{"formula": "alpha-Al2O3", "sg": "R-3c, No. 167", "case": "carbon–fluorine complex (C_Al–F_O), charge +3, spin 1/2, about C1 symmetry, nucleus: Al with 5 O at 1.80 to 1.92 Å, 1.9 Å from the atom with the most spin", "xc": "PBEsol on HSE06 geometries", "remark": "the isotropic part lacks core polarization", "a_iso(²⁷Al) [MHz]": -14.2, "²⁷Al anisotropic hyperfine constant b (A∥ = a + 2b) [MHz]": 0.84}
{"formula": "wurtzite AlN", "sg": "P63mc, No. 186", "case": "lithium–magnesium complex (Li_Al–Mg_Al), charge 0, spin 3/2, about Cs symmetry, nucleus: Al with 4 N at 1.87 to 1.89 Å, 5.0 Å from the atom with the most spin, mean of 2 alike", "xc": "DD-PBE0 on HSE06 geometries", "remark": "the isotropic part lacks core polarization", "a_iso(²⁷Al) [MHz]": -9.20, "²⁷Al anisotropic hyperfine constant b (A∥ = a + 2b) [MHz]": 0.39}
{"formula": "m-ZrO2", "case": "aluminum–chlorine complex (Al_Zr–Cl_O), charge +1, spin 1/2, on the O site with 3 Zr at a mean 2.09 Å, about C1 symmetry, nucleus: Al with 5 O at 1.81 to 2.04 Å and 1 Cl at 2.31 Å, part of the defect, 3.16 Å from the atom with the most spin", "xc": "PBEsol on HSE06 geometries", "remark": "this charge is never the stable one; the isotropic part lacks core polarization", "a_iso(²⁷Al) [MHz]": 0.73, "²⁷Al anisotropic hyperfine constant b (A∥ = a + 2b) [MHz]": 0.36}